At the r²SCAN+rVV10 level, the reaction RuO4 → RuO3* + O* at a full inhibitor layer of bis(dimethylamino)dimethylsilane (bound by SiMe2(NMe2)2 → SiC6H17N2* + ½ H2; 1.9 per nm²), less one molecule per cell, on pristine Ru(0001) (simulation cell cross-section 1.57 nm²) (remark: an unconfirmed saddle) shows a reacting Ru-O distance at the transition state (shorter of two) of 2.05 Å and a reacting Ru-O distance at the transition state (longer of two) of 2.30 Å.